First-principles data

Task: estimate the HSE06 result for a zirconium substitutional on aluminum in melt-quenched amorphous Al–N (50 at.% Al and 50 at.% N) (remark: this method missed its lab check in oxides; a learned potential made the glass).
Answer: standard deviation over sites of the vertical level above valence band (charge 0 to +1) 0.29 eV

Q: What does HSE06 give for a chromium substitutional on indium in melt-quenched amorphous In–Ga–Zn–O (14.3 at.% In, 14.3 at.% Ga, 14.3 at.% Zn and 57.1 at.% O) (remark: this method missed its lab check; a learned potential made the glass; only 3 of 6 sites gave a value)?
A: The standard deviation over sites of the vertical level above valence band (charge +1 to +2) is 0.29 eV and the standard deviation over sites of the vertical level above valence band (charge +1 to 0) is 0.38 eV.

Q: What does HSE06 give for holes trapped by the film itself in melt-quenched amorphous La–O (40 at.% La and 60 at.% O) (remark: this method missed its lab check; a learned potential made the glass)?
A: The standard deviation over sites of the vertical level above valence band (charge +1 to 0) is 0.11 eV.

Q: What does HSE06 give for an indium substitutional on aluminum in melt-quenched amorphous Al–O (40 at.% Al and 60 at.% O) (remark: this method missed its lab check; a learned potential made the glass)?
A: The standard deviation over sites of the vertical level above valence band (charge -1 to 0) is 0.56 eV and the standard deviation over sites of the vertical level above valence band (charge -2 to -1) is 0.67 eV.